{"formula": "La2WO6", "sg": "#19", "xc": "r2SCAN", "highest infrared-active longitudinal optical mode frequency [1/cm]": 819}
{"formula": "Sr5Ir3O12", "sg": "P-62m", "xc": "r2SCAN", "vibrational Helmholtz free energy at 50 K [meV atom⁻¹]": 59, "vibrational Helmholtz free energy at 100 K [meV atom⁻¹]": 57, "vibrational Helmholtz free energy at 200 K [meV atom⁻¹]": 47, "vibrational Helmholtz free energy at 298 K [meV atom⁻¹]": 29, "vibrational Helmholtz free energy at 600 K [meV atom⁻¹]": -65, "vibrational Helmholtz free energy at 1000 K [meV atom⁻¹]": -245}